DFT-PBE gives rock-salt ZrN [Fm-3m] (-0.75% biaxial strain in the (001) plane) a DOS near EF (about ±0.2 eV) of 0.334 states/eV per atom, an average vF of 10.11 10⁵ m/s, a strain energy of 2.577 meV/atom and a mean in-plane stress σ∥ (positive = tensile) of -4.614 GPa. DFT-PBEsol gives Fe₆PtNi [#123] a DOS near EF (about ±0.2 eV) of 0.994 states/eV per atom, a degree of spin polarisation around EF of -52.04 % and a largest local magnetic moment (spin contribution) of 2.682 μ_B. DFT-PBEsol predicts that Ti₃Ir₃GeSi₂ [#189] has a DOS near EF (about ±0.2 eV) of 0.686 states/eV per atom. DFT-PBE predicts that BeCo₂Si [#225] has a DOS near EF (about ±0.2 eV) of 0.416 states/eV per atom and an average vF of 3.113 10⁵ m/s. DFT (r2SCAN) predicts that Ta₃Si₅ [#123] has a DOS near EF (about ±0.2 eV) of 0.736 states/eV per atom. DFT (r2SCAN) gives MnSnN2 [P3m1] a DOS near EF (about ±0.2 eV) of 0.243 states/eV per atom, an average vF of 4.700 10⁵ m/s, a degree of spin polarisation around EF of 43.89 % and a largest local magnetic moment (spin contribution) of 2.980 μ_B. DFT-PBE predicts that CoFePt₂Ni₄ [#47] ((001) biaxial strain, ε = +0.8%) has a DOS near EF (about ±0.2 eV) of 1.184 states/eV per atom, a degree of spin polarisation around EF of -66.00 % and a largest local magnetic moment (spin contribution) of 2.912 μ_B. PW91 gives PtIr₂Al₆ [#47] a DOS near EF (about ±0.2 eV) of 0.394 states/eV per atom. DFT-PBEsol predicts that NbZr₂CN₂ [#156] has a DOS near EF (about ±0.2 eV) of 0.331 states/eV per atom. Measurements on unstrained Fe (γ (fcc)) find an ordered moment of 0.7 μB (for Fe, precipitates in fcc copper, 1.5-4.6 K, neutron diffraction). DFT-PBE predicts that Fe [Fm-3m] (+4.5% biaxial strain in the (110) plane, other dimensions held) has a DOS near EF (about ±0.2 eV) of 1.814 states/eV per atom, an average vF of 2.536 10⁵ m/s, a degree of spin polarisation around EF of 9.95 % and a largest local magnetic moment (spin contribution) of 2.133 μ_B. DFT-PBE predicts that Fe3Co4 [R-3m] has a DOS near EF (about ±0.2 eV) of 1.557 states/eV per atom. vdW-DF-cx predicts that Ti3Cr3S [Cm] (+2.4% biaxial strain in the (010) plane, other dimensions held) has a DOS near EF (about ±0.2 eV) of 0.737 states/eV per atom. DFT-PBE predicts that Fe₂SSe [#99] has a DOS near EF (about ±0.2 eV) of 0.632 states/eV per atom and an average vF of 2.733 10⁵ m/s. DFT (r2SCAN) predicts that AgSn₃ [#187] has a DOS near EF (about ±0.2 eV) of 0.448 states/eV per atom and an average vF of 10.19 10⁵ m/s. PW91 gives TaNb₂C₃ [#71] a DOS near EF (about ±0.2 eV) of 0.338 states/eV per atom. DFT-PBE gives AuAgIn6 [R-3m] a DOS near EF (about ±0.2 eV) of 0.430 states/eV per atom.